Calculated properties

* Cu (space group Fm-3m), Al-Cl pair (Al on Cu's site and Cl on Cu's site), 108-site supercell, 5.10 Å apart, on lattice sites 5.05 Å apart, sharing 1 host neighbour: RPBE on rescaled r2SCAN geometries (remark: the same calculation in r2SCAN missed its lab check on indium's pairs in Cu and Ag) pair binding energy (positive when binding is favorable) 0.021 eV
* near-surface diffusion of atomic C into the Ir(100) slab, θ_C = 1.7 atoms/nm², lowest surface minimum → lowest subsurface minimum ≤ 2.15 Å deep: BEEF-vdW + harmonic transition-state theory on rescaled rev-vdW-DF2 geometries and vibrations (remark: the real surface reconstructs, unlike this one) base-10 logarithm of the rate constant in s⁻¹ at 200 °C -13.3, base-10 logarithm of the rate constant in s⁻¹ at 300 °C -8.8, base-10 logarithm of the rate constant in s⁻¹ at 400 °C -5.5
* cubic Au (space group Fm-3m), substitutional Cu neighboring the vacancy, in the most stable geometry along its diffusion pathway: r2SCAN (remark: a rival form or path lies close; the same calculation in PBEsol missed its lab check) defect relaxation volume -13.0 Å3
* cleavage of the In–P bond by H<sub>2</sub>SO<sub>4</sub> in water for the In(OH)<sub>2</sub>(H<sub>2</sub>O)-PH<sub>2</sub> cluster model of InP, 3 more waters included explicitly, 1 mol dm⁻³ etchant with its components already associated, metal first takes up the new ligand: ωB97M-V/SMD//B3LYP-D4 (remark: this method missed its lab check; includes the metal's uptake of water; the metal may hold too few waters) ΔG<sub>RC</sub> relative to isolated reactants (T = 25 °C) -84.4 kJ/mol, activation free energy from the separated reactants to the first transition state (In–O bond formation) at 25 °C -70.0 kJ/mol, ΔG for forming the first intermediate, with the bond unbroken and a new non-water ligand on the metal, from the separate reactants at 25 °C -95.9 kJ/mol, ΔG‡ of TS2 (2 H transfers) measured from the separated reactants at 25 °C -13.1 kJ/mol, Gibbs free energy of the second intermediate (bond intact, new non-water ligand on the metal) relative to the separated reactants at 25 °C -72.0 kJ/mol, G<sub>rel</sub> of the 3rd TS (In-P bond-breaking step, T = 25 °C, zero at isolated reactants) -42.7 kJ/mol
* bare a-Al<sub>2</sub>O<sub>3</sub>, reaction [C4H12NSi]* + Hf(NMe2)4 → NMe2* + [C4H12NSi]Hf(NMe2)3* (Hf(NMe2)4 = tetrakis(dimethylamido)hafnium) at a full inhibitor layer of (dimethylamino)trimethylsilane (bound by SiMe3(NMe2) → SiC4H12N* + CH3*; 0.9 per nm²), surface cell area 1.11 nm², p = 10 Pa: transition-state theory on r2SCAN+rVV10 (remark: not checked against measurements; a higher saddle may lie on the way; an unconfirmed saddle; one patch of a glass that a learned potential made; the product can fall back, so it assumes a further step that takes 1 s; with estimated vibrations) base-10 logarithm of the per-site net rate in s⁻¹ at 150 °C, assuming no competing reactions -6.8, base-10 logarithm of the per-site net rate in s⁻¹ at 250 °C, assuming no competing reactions -8.8, base-10 logarithm of the per-site net rate in s⁻¹ at 350 °C, assuming no competing reactions -10.2
* the first transition state in the aqueous cleavage of the Si-O bond of Si(OSiH3)2(NH2)-OSiH3 (a cluster model of silicon oxynitride) by HF, 3 further explicit waters, etchant at 1 mol/L, associative path; at this point: Si-F forms: B3LYP-D4/C-PCM Si-O bond distance (bond to the leaving group) 1.616 Å, imaginary frequency (absolute value) 121 cm⁻¹, Si···F distance for the bond being formed 2.348 Å, angle θ between the incipient bond and the bond to the leaving group (LG) 80 °
* dissociation of adsorbed CH<sub>3</sub>CH<sub>2</sub>CH<sub>2</sub>CH<sub>2</sub> into adsorbed CH<sub>3</sub>CH<sub>2</sub>CH<sub>2</sub>CH and H on the Al/Sc-terminated Al<sub>3</sub>Sc(111) surface: r2SCAN+rVV10//rev-vdW-DF2 (remark: the same calculation in rev-vdW-DF2 missed its lab check) activation energy from the adsorbed reactant 0.95 eV
* rutile TiO2 with 6 Hf for Ti in 8 formula units, one quasi-random cell, stress-free, space group Cm, the ideal rutile cell's axes a ≤ b, single domain at 0 K and fixed strain: r2SCAN+rVV10 with PBEsol's Born charges and ε∞ (remark: this method missed its lab check; the cell is polar, so this may be a frozen ferroelectric's response; undoped rutile TiO2 comes out much too soft) average static permittivity ⟨ε<sub>s</sub>⟩ 36.2, static ε<sub>r</sub> (E ∥ a) 36.1, zero-frequency dielectric constant for E ∥ b 36.1, static permittivity parallel to the c axis 36.5